DFT (r2SCAN) gives B1 K2 Li1 N2 (I4/mmm, #139) an E_form of -0.61 eV atom⁻¹.
PBEsol, fully quasi-harmonic predicts that In2 O12 Te1 Ti3 (C2, #5) has a full-QHA αV/3 at room temperature (PBEsol) of 6.6 ×10⁻⁶ K⁻¹.
DFT (r2SCAN) predicts that ordered Na0.5Li0.5ZnN (P-4m2, #115) has a V/N of 10.9 Å³ per atom.
DFT (r2SCAN) predicts that FeBe5 (P-3m1) has an elastic shear modulus of 136.8 GPa and a Young's modulus of elasticity of 305 GPa.
DFT (r2SCAN) predicts that Au1 F5 Mg1 (P-1, #2) has a mass per unit volume of 5.50 g/cm^3, an E_hull (compound itself excluded from the hull) of 17 meV per atom and a crystal binding energy relative to isolated atoms of 3.67 eV atom⁻¹.
r²SCAN+rVV10 predicts that Gd1 Rb1 S2 (R-3m, #166) has a largest atomic magnetic moment of 6.97 μB, a magnetization of 0.00 T and an energy gain of the FM state over the most stable alternative spin configuration of -2 meV per magnetic atom.
DFT-PBE gives Os1 P1 Zr1 (Pnma, #62) a V/N of 15.5 Å³ per atom.
r²SCAN+D4 gives rock-salt LiI a net magnetic moment μ of 0.00 Bohr magnetons per atom.
hybrid DFT (HSE06) gives K1 La1 O8 W2 (I-4, #82) a calculated band gap Eg of 5.69 eV.
r²SCAN+U gives Hg2FeWO6 (Imm2) a mass per unit volume of 8.83 g/cm^3 and an E_hull (compound itself excluded from the hull) of 112 meV per atom.
DFT (r2SCAN) gives Ge2 Pt3 Sr1 (P6/mmm, #191) a net magnetic moment μ of 0.00 Bohr magnetons per atom.
DFT (r2SCAN) gives Br4 Mn1 Rb2 (I4/mmm, #139) a mass per unit volume of 3.73 g/cm^3, an E_hull (compound itself excluded from the hull) of 4 meV per atom and a crystal binding energy relative to isolated atoms of 3.12 eV atom⁻¹.
r²SCAN+rVV10 predicts that I2 La1 Li1 (P63/mmc, #194) has a mass per unit volume of 5.55 g/cm^3, an E_hull (compound itself excluded from the hull) of 69 meV per atom, a crystal binding energy relative to isolated atoms of 3.45 eV atom⁻¹ and a DOS(EF) of 0.23 per eV per atom.
r²SCAN+rVV10 gives Cl3 Pd1 (C2/c, #15) a mass per unit volume of 4.01 g/cm^3, an E_hull (compound itself excluded from the hull) of -39 meV per atom and a crystal binding energy relative to isolated atoms of 2.76 eV atom⁻¹.
hybrid DFT (HSE06) gives Ba2 F6 Zn1 (I4/mmm, #139) a calculated smallest direct band-gap energy Eg,dir of 8.15 eV, a mass per unit volume of 5.44 g/cm^3 and an E_hull (compound itself excluded from the hull) of 27 meV per atom.
DFT (r2SCAN) gives ScCrSi (P4/nmm) a net magnetic moment μ of 0.00 Bohr magnetons per atom.